With HSE06, we obtain for F on C's site next to N on C's site in 4H-SiC in P63mc (4H polytype, charge +1, spin 1/2, on the hexagonal site of C and the quasi-cubic site of C, about C1 symmetry, nucleus: Si with 3 C at 1.86 to 1.90 Å, with the most spin) (remark: this charge is never the stable one; the isotropic part lacks core polarization) an isotropic hyperfine constant a(²⁹Si) of -409 MHz and an axial component b of the ²⁹Si hyperfine tensor (A∥ = a + 2b) of -53.2 MHz.
Calculations on the (In_{Si}–V_{Si}) defect complex in elemental silicon (charge 0, spin 1/2, about C2h symmetry, nucleus: Si with 3 Si at 2.35 to 2.38 Å and 1 In at 2.86 Å, with the most spin, mean of 2 alike) with HSE06 (remark: sensitive to the k-mesh; the isotropic part lacks core polarization) yield an isotropic hyperfine constant a(²⁹Si) of -187 MHz and an axial component b of the ²⁹Si hyperfine tensor (A∥ = a + 2b) of -23.1 MHz.
Calculations on a Cr_{Si} center in β-trisilicon tetranitride in P6₃/m (charge -1, spin 3/2, about Cs symmetry, nucleus: Si with 4 N at 1.68 to 1.76 Å, 3.0 Å from the atom with the most spin, mean of 2 alike) with DD-PBE0 on HSE06 geometries (remark: the isotropic part lacks core polarization) yield an isotropic hyperfine constant a(²⁹Si) of -3.18 MHz and an axial component b of the ²⁹Si hyperfine tensor (A∥ = a + 2b) of -0.75 MHz.
With HSE06, we obtain for the (V_{Si}–Hᵢ) defect complex in alpha-quartz silicon(IV) oxide in P3₂21 (charge 0, spin 1/2, about C1 symmetry, nucleus: Si with 4 O at 1.61 to 1.62 Å, 3.11 Å from the atom with the most spin) (remark: the isotropic part lacks core polarization) an isotropic hyperfine constant a(²⁹Si) of 0.13 MHz and an axial component b of the ²⁹Si hyperfine tensor (A∥ = a + 2b) of -0.42 MHz.